DFT results

We ran DFT (r2SCAN) on an O atom (bonded to 1 In and 2 Ga; 2.64 Å from the defect) at interstitial H (charge -1; as H on metal; nearest metals Ga at 1.5 Å, In at 3.0 Å, Ga at 3.2 Å, Ga at 3.4 Å and Ga at 3.5 Å) in amorphous InGaZnO4 of low density (4.75 g/cm³) (remark: not checked against measurements; a learned potential made the glass; usually not the lowest form at this charge; without the cell's charged background, about 0.2 eV higher per unit of positive charge; with the core hole its sign may differ) and found that its initial-state O 1s core-level shift (CLS) from the mean O binding energy in the defect-free film is -0.13 eV and its O 1s BE shift (initial state only, same atom, defective minus pristine) is -0.08 eV.

When an O atom (of a hydroxyl; neighbours Zn at 2.11 Å (which has 4 O), In at 2.26 Å (6 O), In at 2.28 Å (5 O); H at 0.977 Å; 0.98 Å from the defect) at interstitial H (charge +1; as a hydroxyl; nearest metals In at 2.6 Å, In at 2.7 Å, Zn at 2.9 Å, In at 2.9 Å and In at 3.1 Å) in amorphous In-Ga-Zn oxide (In:Ga:Zn = 3:1:1) is calculated with DFT (r2SCAN) (remark: not checked against measurements; a learned potential made the glass; without the cell's charged background, about 0.2 eV higher per unit of positive charge; with the core hole its sign may differ), the initial-state O 1s core-level shift (CLS) from the mean O binding energy in the defect-free film is 1.14 eV and the O 1s BE shift (initial state only, same atom, defective minus pristine) is 1.44 eV.

When an O atom (bonded to 1 In and 3 Zn; 2.62 Å from the defect) at an O vacancy (charge 0; the missing O was bonded to 1 In and 3 Zn; nearest metals Zn at 1.6 Å, Zn at 1.7 Å, In at 2.2 Å, Zn at 2.6 Å and Zn at 3.1 Å) in indium zinc oxide (amorphous, 1 In per 5 Zn) is calculated with DFT (r2SCAN) (remark: not checked against measurements; a learned potential made the glass; with the core hole its sign may differ), the initial-state O 1s core-level shift (CLS) from the mean O binding energy in the defect-free film is 0.17 eV and the O 1s BE shift (initial state only, same atom, defective minus pristine) is 0.10 eV.

When an O atom (bonded to 1 Ga and 2 Zn; 2.78 Å from the defect) at an O vacancy (charge +2; the missing O was bonded to 1 Ga and 3 Zn; nearest metals Ga at 2.5 Å, Zn at 2.6 Å, Zn at 2.7 Å, Zn at 2.8 Å and Ga at 3.6 Å) in amorphous Ga-Zn oxide (Ga:Zn = 1:1) is calculated with DFT (r2SCAN) (remark: not checked against measurements; a learned potential made the glass; includes a lasting rearrangement of the glass; without the cell's charged background, about 0.2 eV higher per unit of positive charge; with the core hole its sign may differ), the initial-state O 1s core-level shift (CLS) from the mean O binding energy in the defect-free film is 0.02 eV and the O 1s BE shift (initial state only, same atom, defective minus pristine) is 0.66 eV.

We ran DFT (r2SCAN) on an O atom (bonded to 1 Ga and 2 Zn; 2.25 Å from the defect) at an O vacancy holding one H (charge -1; as H on metal; the missing O was bonded to 2 Ga and 1 Zn; nearest metals Ga at 1.4 Å, Zn at 1.5 Å, Ga at 2.1 Å, Zn at 3.1 Å and Ga at 3.3 Å) in amorphous Ga-Zn oxide (Ga:Zn = 2:1) (remark: not checked against measurements; a learned potential made the glass; metals trap two of the electrons, and in HSE06 such forms are almost never as stable as charge +1; without the cell's charged background, about 0.2 eV higher per unit of positive charge; with the core hole its sign may differ) and found that its initial-state O 1s core-level shift (CLS) from the mean O binding energy in the defect-free film is -0.73 eV and its O 1s BE shift (initial state only, same atom, defective minus pristine) is 0.08 eV.

When an O atom (bonded to 3 Ga; 2.77 Å from the defect) at an O vacancy holding two H (charge +2; as one H on metal and a hydroxyl; the missing O was bonded to 3 Ga; nearest metals Ga at 1.8 Å, Ga at 1.8 Å, Ga at 2.6 Å, Ga at 3.1 Å and Ga at 3.5 Å) in amorphous Ga₂O₃ is calculated with DFT (r2SCAN) (remark: not checked against measurements; a learned potential made the glass; without the cell's charged background, about 0.2 eV higher per unit of positive charge; with the core hole its sign may differ), the initial-state O 1s core-level shift (CLS) from the mean O binding energy in the defect-free film is 0.43 eV and the O 1s BE shift (initial state only, same atom, defective minus pristine) is 0.23 eV.

We ran DFT (r2SCAN) on an O atom (bonded to 1 Ga and 2 Zn; 3.33 Å from the defect) at an O vacancy (charge 0; the missing O was bonded to 3 Ga; nearest metals Ga at 1.4 Å, Ga at 1.6 Å, Ga at 3.3 Å, Zn at 3.3 Å and Zn at 3.3 Å) in amorphous oxide with a metal composition of In:Ga:Zn = 1:3:2 (remark: not checked against measurements; a learned potential made the glass; with the core hole its sign may differ) and found that its initial-state O 1s core-level shift (CLS) from the mean O binding energy in the defect-free film is -0.12 eV and its O 1s BE shift (initial state only, same atom, defective minus pristine) is -0.13 eV.

We ran DFT (r2SCAN) on an O atom (neighbours Ga at 1.82 Å (which has 4 O), In at 2.08 Å (5 O), In at 2.18 Å (6 O)) in amorphous oxide with a metal composition of In:Ga:Zn = 5:1:3 (defect-free, quenched sample 3) (remark: not checked against measurements; a learned potential made the glass) and found that its initial-state O 1s core-level shift (CLS) from the mean O binding energy in the defect-free film is -0.12 eV.

When an O atom (bonded to 4 In; 3.64 Å from the defect) at an O vacancy (charge +2; the missing O was bonded to 3 In; nearest metals In at 2.4 Å, In at 2.6 Å, In at 2.8 Å, In at 3.8 Å and In at 3.9 Å) in amorphous In₂O₃ is calculated with DFT (r2SCAN) (remark: not checked against measurements; a learned potential made the glass; without the cell's charged background, about 0.2 eV higher per unit of positive charge; with the core hole its sign may differ), the initial-state O 1s core-level shift (CLS) from the mean O binding energy in the defect-free film is -0.17 eV and the O 1s BE shift (initial state only, same atom, defective minus pristine) is -0.04 eV.

When an O atom (bonded to 1 Ga and 2 Zn; 3.07 Å from the defect) at interstitial H (charge +1; as a hydroxyl; nearest metals Ga at 2.4 Å, Zn at 2.5 Å, Zn at 2.6 Å, Ga at 2.8 Å and Zn at 3.1 Å) in amorphous Ga-Zn oxide (Ga:Zn = 1:2) is calculated with DFT (r2SCAN) (remark: not checked against measurements; a learned potential made the glass; without the cell's charged background, about 0.2 eV higher per unit of positive charge; with the core hole its sign may differ), the initial-state O 1s core-level shift (CLS) from the mean O binding energy in the defect-free film is 0.02 eV and the O 1s BE shift (initial state only, same atom, defective minus pristine) is 0.10 eV.

When an O atom (bonded to 2 In and 2 Zn; 3.54 Å from the defect) at interstitial H (charge +1; as a hydroxyl; nearest metals In at 2.6 Å, In at 2.6 Å, Zn at 2.7 Å, Zn at 2.8 Å and Zn at 3.0 Å) in indium zinc oxide (amorphous, 2 In per 1 Zn) is calculated with DFT (r2SCAN) (remark: not checked against measurements; a learned potential made the glass; includes a lasting rearrangement of the glass; without the cell's charged background, about 0.2 eV higher per unit of positive charge; with the core hole its sign may differ), the initial-state O 1s core-level shift (CLS) from the mean O binding energy in the defect-free film is 0.25 eV and the O 1s BE shift (initial state only, same atom, defective minus pristine) is -0.01 eV.

When an O atom (bonded to 2 Ga and 1 Zn; 3.07 Å from the defect) at interstitial H (charge +1; as a hydroxyl; nearest metals Zn at 2.4 Å, Zn at 2.5 Å, Zn at 2.7 Å, Ga at 3.1 Å and Ga at 3.1 Å) in amorphous oxide with a metal composition of In:Ga:Zn = 1:2:1 is calculated with DFT (r2SCAN) (remark: not checked against measurements; a learned potential made the glass; without the cell's charged background, about 0.2 eV higher per unit of positive charge; with the core hole its sign may differ), the initial-state O 1s core-level shift (CLS) from the mean O binding energy in the defect-free film is -0.38 eV and the O 1s BE shift (initial state only, same atom, defective minus pristine) is 0.08 eV.

When an O atom (bonded to 1 In and 2 Ga; 3.12 Å from the defect) at interstitial H (charge +1; as a hydroxyl; nearest metals Ga at 2.3 Å, Ga at 2.5 Å, Ga at 2.6 Å, In at 2.7 Å and In at 3.5 Å) in amorphous oxide with a metal composition of In:Ga:Zn = 2:2:1 is calculated with DFT (r2SCAN) (remark: not checked against measurements; a learned potential made the glass; includes a lasting rearrangement of the glass; without the cell's charged background, about 0.2 eV higher per unit of positive charge; with the core hole its sign may differ), the initial-state O 1s core-level shift (CLS) from the mean O binding energy in the defect-free film is -0.18 eV and the O 1s BE shift (initial state only, same atom, defective minus pristine) is 0.03 eV.

We ran DFT (r2SCAN) on an O atom (bonded to 1 Ga and 3 Zn; 2.96 Å from the defect) at interstitial H (charge +1; as a hydroxyl; nearest metals In at 2.5 Å, In at 2.6 Å, Zn at 2.7 Å, In at 2.8 Å and Zn at 2.8 Å) in amorphous oxide with a metal composition of In:Ga:Zn = 1:1:2 (remark: not checked against measurements; a learned potential made the glass; without the cell's charged background, about 0.2 eV higher per unit of positive charge; with the core hole its sign may differ) and found that its initial-state O 1s core-level shift (CLS) from the mean O binding energy in the defect-free film is -0.40 eV and its O 1s BE shift (initial state only, same atom, defective minus pristine) is 0.10 eV.

We ran DFT (r2SCAN) on an O atom (bonded to 1 In, 1 Ga and 1 Zn; 3.23 Å from the defect) at interstitial H (charge -1; as H on metal; nearest metals Ga at 1.6 Å, Ga at 2.4 Å, Zn at 2.4 Å, Zn at 2.9 Å and In at 3.2 Å) in amorphous oxide with a metal composition of In:Ga:Zn = 5:1:6 (remark: not checked against measurements; a learned potential made the glass; usually not the lowest form at this charge; without the cell's charged background, about 0.2 eV higher per unit of positive charge; with the core hole its sign may differ) and found that its initial-state O 1s core-level shift (CLS) from the mean O binding energy in the defect-free film is -0.23 eV and its O 1s BE shift (initial state only, same atom, defective minus pristine) is -0.08 eV.

When an O atom (bonded to 2 In and 2 Zn; to 3 In and 1 Zn without the defect; 2.53 Å from the defect) at an O vacancy holding one H (charge -1; as H on metal; the missing O was bonded to 3 In and 1 Zn; nearest metals In at 1.7 Å, In at 2.1 Å, In at 2.5 Å, In at 2.7 Å and Zn at 3.7 Å) in amorphous oxide with a metal composition of In:Ga:Zn = 3:1:2 is calculated with DFT (r2SCAN) (remark: not checked against measurements; a learned potential made the glass; it may ionize in a larger cell; metals trap two of the electrons, and in HSE06 such forms are almost never as stable as charge +1; without the cell's charged background, about 0.2 eV higher per unit of positive charge; with the core hole its sign may differ), the initial-state O 1s core-level shift (CLS) from the mean O binding energy in the defect-free film is -0.55 eV and the O 1s BE shift (initial state only, same atom, defective minus pristine) is -0.01 eV.